Calculated properties

r²SCAN+U gives Ca3Mn2W2O12 [P1] a per-atom electron population of the occupied Mn(3d) states of 4.9, a manganese 3d band centre (filled states only, valence band top at zero) of -3.60 eV, a per-atom electron population of the occupied W(5d) states of 3.0, a tungsten 5d band centre (filled states only, valence band top at zero) of -4.99 eV, a per-atom electron population of the occupied O(2p) states of 5.0 and an oxygen 2p band centre (filled states only, valence band top at zero) of -3.07 eV.
r2SCAN meta-GGA gives Rh5ZnAl4 [P4/mmm] a per-atom electron population of the occupied Rh(4d) states of 8.5, a DOS-weighted average of E − E_F over occupied Rh 4d states of -3.13 eV, a per-atom electron population of the occupied Zn(3d) states of 10, a DOS-weighted average of E − E_F over occupied Zn 3d states of -7.17 eV, a per-atom electron population of the occupied Al(3p) states of 2.1 and a DOS-weighted average of E − E_F over occupied Al 3p states of -4.57 eV.
r²SCAN+rVV10 predicts that La6AgN3 [P21/m] has a per-atom electron population of the occupied Ag(4d) states of 9.7, a DOS-weighted average of E − E_F over occupied Ag 4d states of -5.31 eV, a per-atom electron population of the occupied La(5d) states of 1.8, a DOS-weighted average of E − E_F over occupied La 5d states of -2.01 eV, a per-atom electron population of the occupied La(4f) states of 0.2 and a DOS-weighted average of E − E_F over occupied La 4f states of -2.09 eV.
r2SCAN meta-GGA gives V2WGe6 [C222] a per-atom electron population of the occupied Ge(4p) states of 2.7 and a DOS-weighted average of E − E_F over occupied Ge 4p states of -4.58 eV.